Calculated properties

crystal	system	functional	remark	Rice-Wang change in the work of separation per solute atom (negative if embrittling) (solute on the Mo fracture surface) [eV]
silver segregated at the Mo(110)∥TiN(001) coincidence interface	one solute per 0.84 nm² of interface, lattice-matched at 12:10 surface cells with a 26.2° twist, mismatch strain of -1.9% and -4.1% taken up by TiN	RPBE	the same calculation in r2SCAN missed its lab check; an idealized interface, with no sites tried inside the TiN; the fracture surfaces are metastable	-1.30